Calculated properties

Crystal  Space group  Case  Method  Result  experimental value
rhombohedral La2MnRuO6  R-3  -  r²SCAN+U  ΔHf -2.7 eV/atom  -
hexagonal CsInI4  P6222  -  PBE  D_calc 2.79 g/cm³; formation energy ΔEcp relative to the most competing phases 9 meV atom⁻¹; cohesive energy Ec 2.29 eV/atom  -
hexagonal SmMgIn  P-62m  (11-20) surface plane  r2SCAN  surface formation energy 1.1 J/m^2  -
monoclinic AgCuSiS3  Cc  -  r²SCANh  magnetization M 0.0 μ_B/atom  -
tetragonal SrCrAs  P4/nmm  -  r2SCAN  magnetization M 0.0 μ_B/atom  -
tetragonal Cs2PdF7  I4/mmm  -  r2SCAN  max. atomic moment 0.88 Bohr magnetons; volume magnetization μ0M 0.06 T  -
cubic perovskite KVF3  -  -  r²SCAN+U  magnetization M 0.0 μ_B/atom  -
orthorhombic La2CuInS5  Cmc21  -  PBE  magnetization M 0.0 μ_B/atom  -
triclinic Li5Cr7Mo4O19  P1  -  r²SCAN+U  D_calc 5.13 g/cm³; formation energy ΔEcp relative to the most competing phases 65 meV atom⁻¹  -
cubic Ti7Ni16Si6  Fm-3m  -  r²SCAN+rVV10  average volume per atom 12 Å³/atom  -
Ca2Mg15Ag2  R-3m  -  r2SCAN  average volume per atom 24 Å³/atom  -
tetragonal Co5Au  P4/nmm  -  r2SCAN  average volume per atom 12 Å³/atom  -
tetragonal KBr2F  P4/mmm  -  r²SCAN+rVV10  D_calc 3.41 g/cm³; formation energy ΔEcp relative to the most competing phases 25 meV atom⁻¹; cohesive energy Ec 2.66 eV/atom  -
orthorhombic ScRhSi  Pnma  -  r2SCAN  B0 159 GPa  -
Rh2O3(II)-type Fe2O3  Pbcn  -  r²SCAN+U  D_calc 5.38 g/cm³; formation energy ΔEcp relative to the most competing phases 58 meV atom⁻¹  Fe2O3 (hematite, R-3c): density = 5.26 g/cm³ (from specific gravity)
cubic CsKTl2F6  Fm-3m  -  r2SCAN  ΔHf -2.3 eV/atom  -